With DFT (PBEsol), we obtain for RbK5AsBi [P-6m2] a formation energy of -0.32 eV per atom.

With OFR2, we obtain for a neutral Mn vacancy in CaMnNiP2 [I-4m2] (25-atom cell) a density of states within about 0.4 eV of the Fermi level of 0.526 states/eV per atom.

Calculations on SrCaMgPAs [Cmc2_1] with r2SCAN+rVV10 yield a theoretical widest gap near the Fermi level of 1.464 eV and a theoretical gap between filled and empty levels of 1.464 eV.

Calculations on InAuCuBi [P3m1] with HSE06 hybrid DFT yield a density of states within about 0.2 eV of the Fermi level of 0.286 states/eV per atom and a mean Fermi velocity of 11.89 10⁵ m/s.

With HSE06 hybrid DFT, we obtain for a free-standing 2D crystal of HfZrTi2Se8 an ionization potential of 5.81 eV.

With r2SCAN meta-GGA, we obtain for Al_{Te} (site 3 of 5) in In7Te10 [R32] (substituted fraction x = 1/20) a lattice constant a of 15.35 Å, a lattice constant c of 19.08 Å, a mean distance from the doped site to its 2 nearest neighbours of 2.673 Å and a change in volume per atom of 0.498 %.

With DFT (PBEsol), we obtain for Sr2AgGa [Amm2] a bulk modulus of 31 GPa.

Calculations on I_{Se} (next to 3 In) in In4SnSe8 [R3m] (substituted fraction x = 1/16) with BEEF-vdW (remark: doubtful: it includes the strain energy of another functional's geometry) yield a substitution energy of -0.44 eV.

With MACE-MPA-0 (machine-learned potential), we obtain for W_{Nb} (next to 8 Mo and 6 Nb) in Nb4Mo5 [P-3m1] (substituted fraction x = 1/16) a substitution energy of 0.11 eV.

Calculations on Ta2Pd3 [I4/mmm] with r2SCAN meta-GGA yield a density of states within about 0.2 eV of the Fermi level of 0.636 states/eV per atom.

With DFT (PBEsol), we obtain for Zn4Al3(0001) [P6_3/m] (9.2 Å thick film) a density of states within about 0.2 eV of the Fermi level of 0.354 states/eV per atom.

Calculations on Hf3Ta2NbC6 [P3m1] with r2SCAN meta-GGA yield a lattice constant a of 3.217 Å and a lattice constant c of 15.76 Å.